Calculated properties

Crystal & Space group & Case & Functional & Remark & Result \\
\hline
H-elimination step cyclo[C(CCH$_2$)CHCH(O)CHCHCH]* → cyclo[C(CCH)CHCH(O)CHCHCH]* + H* on an Mo(111) slab & - & - & RPBE//rev-vdW-DF2 & - & activation barrier from the adsorbed reactant 0.54 eV \\
electron-impact cracking of Cu(CO)$_2$ gas to Cu(CO)⁺ + CO + 2e⁻ & - & - & ωB97M-V//ωB97X-D3(BJ) & not checked against measurements & thermochemical threshold energy at 0 K 7.43 eV \\
gas-phase ion-pair formation e⁻ + InMe2(NH3) → InMe2⁻ + NH3⁺ + e⁻ & - & - & CCSD(T)//ωB97X-D3(BJ) & not checked against measurements & thermochemical threshold energy at 0 K 9.33 eV \\
zb-Zn$_{0.67}$Mg$_{0.33}$O:Y with Y on 4.17% of cation sites and compensating cation vacancies on 2.08% & - & stress-free, one quasi-random Zn29Mg16Y2O48 cell & DFT-r2SCAN & not checked against measurements & energy relative to the wurtzite phase 44.5 meV per formula unit \\
Ti in place of one Ni atom in the top plane of the ferromagnetic Ni(111) surface & - & - & rev-vdW-DF2 & this method missed its lab check on pure metals & substitution energy (Ti taken from solid Ti, Ni returned to ferromagnetic solid Ni) -1.48 eV; segregation energy (from the like site 4.0 Å deep, negative if this site is favored) 0.08 eV \\
B2H6 adsorbed on amorphous SiO2 with 4.1 Si-CH3 per nm² & - & coverage 0.69 per nm², intact & ωB97M-V//r2SCAN+rVV10 & not checked against measurements; one small patch, and a learned potential made the glass & adsorption energy (negative if bound) -0.38 eV \\
bare Cu(111) surface & - & surface Cu atom (bonded to 9 Cu, and to Cl of the adsorbate; level with the adsorbate-free surface's top heavy atom; one of 6 alike) beside reacted GeCl2 (split into Ge (on Cu) and 2 × Cl (on Cu)), coverage 1.14 per nm² & r2SCAN+rVV10 & other products may be lower & shortest bond length Cu-Cu 2.47 Å; longest bond length Cu-Cu 2.58 Å; bond length Cu-Cl (to the adsorbate) 2.36 Å \\
ZrN & Fm$\bar{3}$m & suspended (100)-oriented film, 1.15 nm in thickness,, 5 atomic layers & DFT-r2SCAN & - & density of states at the Fermi level 0.327 states/(eV atom) \\
pristine GaAs(110) & - & surface As atom (bonded to 3 Ga, and to Zn of the adsorbate; 0.2 Å below the adsorbate-free surface's top heavy atom) beside reacted ZnEt2 (split into C2H5Zn (on As) and C2H5 (on Ga)), coverage 0.74 per nm² & r2SCAN on r2SCAN+rVV10 geometries & other products may be lower & Bader charge of As (ground state) -0.75 e; Bader charge of As (with the core hole, counting its charge) -0.78 e \\
unsupported (010) nanosheet comprising 6 cationic layers of m-HfO$_2$ (P21/c) & - & with 1 H2O taken up on each face per 26 Å² cell & one-shot HSE06 on r2SCAN+rVV10 orbitals and geometries & not checked against measurements; sensitive to the arrangement of H; the k-mesh can miss a band edge & electron affinity (from the bulk band edge, face with the higher vacuum level) 2.10 eV; electron affinity (from the bulk band edge, face with the lower vacuum level) 1.80 eV \\
one Mo atom coadsorbed with 0.25 monolayer of C on Co(0001) & - & - & RPBE & the added element's arrangement is assumed & distance to the nearest C atom (at the easiest hop's saddle) 1.89 Å; height above the clean surface's outermost atom (at the easiest hop's saddle) 0.88 Å; Bader charge (at the easiest hop's saddle) 0.70 e; magnitude of its Hirshfeld spin moment (at the easiest hop's saddle) 0.06 μB \\
Sc-substituted GaN in the zinc blende structure, with a Sc cation site fraction of 50% & - & stress-free, one quasi-random Ga24Sc24N48 cell & DFT-PBEsol & not checked against measurements & energy relative to the wurtzite phase 97.8 meV per formula unit \\
amorphous Ga-Zn-O with Ga:Zn = 1:2 & - & O atom (bonded to 1 Ga and 3 Zn; to 2 Ga and 1 Zn without the defect; 2.66 Å from the defect) at an O vacancy (charge +2; the missing O was bonded to 2 Ga and 2 Zn; nearest metals Zn at 1.6 Å, Zn at 2.1 Å, Ga at 2.4 Å, Ga at 2.9 Å and Zn at 3.1 Å) & DFT-r2SCAN & such values missed their lab check; a learned potential made the glass; includes a lasting rearrangement of the glass & quadrupole coupling C_Q of ¹⁷O 2.49 MHz; field-gradient asymmetry η 0.41 \\
α-Al$_2$O$_3$ & R$\bar{3}$c & Cr substitutional on Al, net spin 1 μB at charge +2 and 2 μB at charge +1 & DFT-r2SCAN & such values missed their lab check & effective phonon energy (charge +2, along the +2/+1 configuration coordinate) 62 meV; relaxation energy (charge +1, from the geometry of charge +2) 1.02 eV; Huang Rhys factor (charge +1, from the geometry of charge +2) 13; effective phonon energy (charge +1, along the +2/+1 configuration coordinate) 66 meV; emission width at 0 K (electron capture at charge +2) 0.71 eV \\
Ru & P63/mmc & cleavage on the (01-12) plane, cut between atomic planes 0.53 Å apart & PBEsol on rescaled r2SCAN geometries & not checked against measurements & relaxed work of separation (both faces together, in the 1×1 cell) 7.14 J/m²; rigid work of separation (both faces together, unrelaxed) 7.49 J/m²; peak traction (in rigid separation, estimated at r2SCAN's peak opening) 45.6 GPa \\
amorphous Si3N4 with 4.3 NH2 and 4.3 NH per nm² & - & reaction N-H* + MoO2Cl2 → N-MoO2Cl* + HCl at a full inhibitor layer of CF3COOH (bound by CF3COOH + NH2* → C2O2F3* + NH3; 3.4 per nm²), 1.16 nm² cell, gas at 10 Pa & transition-state theory on ωB97M-V//r2SCAN+rVV10 & not checked against measurements; its edge-sharing tetrahedra may be unusually reactive; one patch of a glass that a learned potential made; the slab has a lower form; with estimated vibrations & Arrhenius activation energy of the reaction from the adsorbed state (400 °C) 1.43 eV; log10 of the rate constant of the reaction from the adsorbed state in s⁻¹ (400 °C) 2.5; log10 of the reverse rate constant in s⁻¹ (400 °C) 10.3; log10 of the reaction probability per collision (400 °C) -9.2 \\
vacuum-separated ZrO$_2$ (100) slab containing 6 cation planes and constructed from the non-centrosymmetric orthorhombic structure (space group Pca2_1) & - & polar axis c, at +1.5% biaxial strain, bare & HSE06 on r2SCAN+rVV10 geometries & not checked against measurements; it may have no barrier to the lower form; only metastable; the k-mesh can miss a band edge & ionisation energy (mean of both faces) 8.13 eV; electron affinity (mean of both faces) 3.14 eV; calculated band gap (counting any surface states) 4.99 eV \\
the reactant complex of the gas-phase ligand exchange MoO2I2 + Al(CH3)2Cl → MoO2ClI + Al(CH3)2I & - & singlet & ωB97X-D3(BJ) & - & Mo-I distance (bond that the reaction breaks) 2.57 Å; Mo-I Mayer bond order (bond that the reaction breaks) 1.23; Al-Cl distance (bond that the reaction breaks) 2.25 Å; Al-Cl Mayer bond order (bond that the reaction breaks) 0.66; Mo-Cl distance (bond that the reaction forms) 2.74 Å; Mo-Cl Mayer bond order (bond that the reaction forms) 0.47 \\
low-density amorphous InGaZnO$_4$ (4.75 g/cm³) & - & 11 O atoms (those within 4 Å of the defect) at interstitial H (charge -1; as H on metal; nearest metals Ga at 1.7 Å, In at 2.0 Å, In at 2.4 Å, In at 3.2 Å and Ga at 3.4 Å) & DFT-r2SCAN & not checked against measurements; a learned potential made the glass; usually not the lowest form at this charge; without the cell's charged background, about 0.2 eV higher per unit of positive charge & mean initial-state O 1s binding-energy shift (relative to the same atoms without the defect) -0.32 eV \\
the gas-phase dissociation Ge(SMe)4 → Ge(SMe)3 + SMe & - & - & PBE0-D3(BJ)//ωB97X-D3(BJ) & not checked against measurements & bond dissociation energy at 0 K 3.03 eV \\
defect complex of an oxygen vacancy and an added fluorine atom near the a-HfO$_2$/a-In$_2$O$_3$ heterointerface & - & 5.4 Å into the amorphous HfO2 from interface 1 & HISS & one site in one model; a nearby site is lower; a lower state of another sort isn't counted; a lower structure may be missing; not checked against measurements & passivation reaction energy (negative if exothermic) exchanging atoms with F2 molecules (Fermi level at mid-gap of amorphous In2O3) -4.12 eV; passivation reaction energy (negative if exothermic) from HF, releasing 1/2 H2 (Fermi level at mid-gap of amorphous In2O3) -1.08 eV \\
vacuum-separated Hf$_{0.5}$Zr$_{0.5}$O$_2$ (001) slab containing 4 cation planes and constructed from the non-centrosymmetric orthorhombic structure (space group Pca2_1) & - & polar axis c, Hf and Zr in alternate planes, in-plane lattice relaxed, with areas as cut, bare, faces named by its polarization as cut & r2SCAN+rVV10 & not checked against measurements; the film left that phase as it relaxed, and what it became depends on the search & mean bond length of O bound to 2 cations (at the polarization's positive face) 1.97 Å; mean Bader charge of O bound to 2 cations (at the polarization's positive face) -1.24 e; mean bond length of O bound to 4 cations (at the polarization's positive face) 2.22 Å; mean Bader charge of O bound to 4 cations (at the polarization's positive face) -1.37 e \\
gas-phase dissociative electron attachment e⁻ + Ti(NMe2) → Ti⁻ + NMe2 & - & - & B2GP-PLYP-D3(BJ)//ωB97X-D3(BJ) & not checked against measurements; a ground state's spin is unsure & thermochemical threshold energy at 0 K 2.86 eV \\
S_Ga in free-standing monolayer GaS & - & - & r2SCAN+rVV10 & such values missed their lab check & transition level above valence band (-1/-2) 2.91 eV; transition level below conduction band (-1/-2) -0.11 eV; transition level relative to the vacuum level (-1/-2) -3.58 eV \\